Computed values

Task: estimate the r2SCAN+rVV10 result for a Tl(101̄0) contact to 1L-PtS₂.
Answer: unrelaxed work of separation 0.565 J/m², spacing 2.64 Å, work function of the contact 3.66 eV and change of vacuum level on adding the sheet 1.29 eV

Q: What does r2SCAN+rVV10 with HSE06 band edges give for a film of hexagonal Re(0001) on cubic YN(100) (remark: this method failed a lab check: a barrier's change between two metals on one substrate)?
A: The electron barrier is -0.143 eV and the hole barrier is 1.21 eV.

Q: What does HSE06 with r2SCAN's spin-orbit shift give for the SnS₂/GaS vdW heterojunction?
A: The calculated lower sheet's gap is 3.30 eV and the calculated upper sheet's gap is 2.46 eV.

Q: What does r2SCAN+rVV10 give for orthorhombic Ba₂ZnSb₂(011)/tetragonal Ca₃BN₃(100), coincidence cell 2?
A: The work of separation is 0.983 J/m², the shortest distance across is 1.93 Å and the interface dipole is 1.86 eV.

Task: estimate the r2SCAN+rVV10 result for cubic TiNiSn(110)/SiC(110) [F4̄3m].
Answer: work of separation 3.43 J/m², shortest distance across 2.20 Å and interface dipole -0.945 eV

Task: estimate the r2SCAN+rVV10 with HSE06 band edges result for monoclinic Ga₂O₃(100) with a pyrite-type RuSe₂(100) overlayer.
Answer: valence offset (film less substrate) 1.80 eV and conduction offset (film less substrate) -1.14 eV

Q: What does r2SCAN+rVV10 with HSE06 band edges give for hexagonal MoSe₂(0001) with a perovskite KMgH₃(100) overlayer?
A: The valence offset (film less substrate) is 0.346 eV and the conduction offset (film less substrate) is 2.56 eV.

Task: estimate the PET-MAD, by classical dynamics result for Hf4Pd in I4/mmm (temperature: 1200).
Answer: mean linear thermal expansion from 300 K to 1200 K in dynamics under a universal potential 8.7 10⁻⁶/K